Computed values

Crystal & Space group & System & Functional & Remark & Log10 of the solubility in S atoms per host atom (100 °C) & Log10 of the solubility in S atoms per host atom (400 °C) & Log10 of the solubility in S atoms per host atom (800 °C) \\
\hline
Cu & Fm-3m & bound vacancy–sulfur pair, exposed to S2 gas at 1 bar, equilibrium vacancy population, compound formation suppressed & r2SCAN & not checked against measurements & -4.9 & -4.4 & -4.0 \\
Al3Sc & Pm-3m & interstitial S, p(H2S) = p(H2) = 1 bar, assuming no compound formation & PBEsol on rescaled r2SCAN geometries & not checked against measurements & -31.2 & -18.1 & -11.9 \\
CoAl & Pm-3m & interstitial S, under 1 bar of S2, if no compound forms & PBEsol on rescaled r2SCAN geometries & not checked against measurements; run without spin, though r2SCAN would give the crystal moments; the small cell strains the interstitial, raising its energy & -63.5 & -37.2 & -25.0 \\
Rh & Fm-3m & interstitial S, P_S2 = 1 bar, solid solution only, compounds not considered & r2SCAN+rVV10 on rescaled r2SCAN geometries & not checked against measurements & -22.6 & -14.9 & -11.3 \\